Within HSE06 + SOC, monoclinic Cu2SiS3 is found to have a thermoelectric power of the undoped crystal at 900 K of -273 μV/K. Within HSE06 + SOC, tantalum nickel sulfide (Cmcm, #63) is found to have a Seebeck coefficient S_c of the undoped material at 300 K of 828 μV/K, a Seebeck coefficient S_c of the undoped material at 600 K of 504 μV/K and a Seebeck coefficient S_c of the undoped material at 900 K of 377 μV/K.